Br at a vacancy trap on the N sublattice of TiAlN2 in I4_1/amd, no. 141 (Br with 3 Al + 3 Ti + 10 N neighbours) was studied in DFT (r2SCAN) (remark: not checked against measurements; the small cell strains the interstitial, raising its energy), where its ZPE-uncorrected E_bind(Br_i–vacancy) with attraction taken as positive equals 6.22 eV and its vacancy trapping energy of interstitial bromine with zero-point correction (positive when trapping is favorable) equals 6.22 eV. Br trapped at a vacancy of Ni in Ni3Al in Pm-3m (Br next to 8 Ni and 4 Al) was studied in r2SCAN+rVV10 on rescaled r2SCAN geometries (remark: not checked against measurements; run without spin, though r2SCAN would give the crystal moments; the small cell strains the interstitial, raising its energy), where its ZPE-uncorrected E_bind(Br_i–vacancy) with attraction taken as positive equals 4.79 eV and its trapping energy of interstitial bromine at the vacancy (positive if trapping is favourable, including r2SCAN zero-point energy) equals 4.82 eV.